First-principles data

BaTaNbO₆ (Cm, No. 8), +0.75% uniaxial strain along [001]
functional: rVV10
calculated minimum vertical band gap: 3.739 eV

Mg₄CdZnO₆ (P3̄m1, No. 164), -0.8% uniaxial strain along [0001]
functional: r2SCAN
lattice constant a: 3.038 Å
lattice parameter c: 14.90 Å
theoretical density: 5.171 g/cm^3
mean nearest-neighbor separation: 2.125 Å
smallest first-neighbour distance of cadmium: 2.320 Å
longest Cd–X distance (X = first-shell neighbor): 2.320 Å

YTiRuAg (P4mm, No. 99)
functional: PBEsol
remark: without LO-TO splitting
top zone-centre optical mode: 272 cm-1

Ti₄MoCo₅ (P4/mmm, No. 123)
functional: r2SCAN
magnetic moment per atom: 0.50 μ_B/atom

Ni₇Cu (Fm3̄m, No. 225)
functional: r2SCAN
remark: without LO-TO splitting
top zone-centre optical mode: 307 cm-1

LaCuGa2 (R-3m)
functional: PET-OMAD-S (machine-learned potential)
atomic volume: 20.0 Å³ per atom

RaSrSe₂ (R3̄m, No. 166)
functional: optB88-vdW
E_form: -2.10 eV atom⁻¹

Na₂LiSb (F4̄3m, No. 216)
functional: optB88-vdW
direction-averaged hole mass m_h (harmonic mean): 0.240 mₑ
Voigt–Reuss–Hill shear modulus: 13.56 GPa
VRH Young's modulus: 34.65 GPa
second-order elastic constant C11: 35.83 GPa
second-order elastic constant C12: 21.06 GPa

La2AgAuIn2Ga4 (C2)
functional: OFR2
density of states N(E) averaged over approximately E_F ± 0.4 eV: 0.311 states/eV per atom
ΔE_mix vs. Imm2 LaAuInGa₂ and Imm2 LaAgInGa₂: 1.544 meV/atom

RuCo₂Ag (P3m1, No. 156), at 6 GPa
functional: r2SCAN
lattice constant a: 2.628 Å
lattice parameter c: 8.585 Å
theoretical density: 10.56 g/cm^3
mean nearest-neighbor separation: 2.482 Å
smallest first-neighbour distance of ruthenium: 2.521 Å
longest Ru–X distance (X = first-shell neighbor): 2.883 Å

LuZrTi₂P₂ (I4mm, No. 107)
functional: HSE06
calculated band gap: 0.00 eV

Fr₂AsOCl₄F (I4mm, No. 107), -1.6% uniaxial strain along [001]
functional: HSEsol
atomic volume: 28.1 Å³ per atom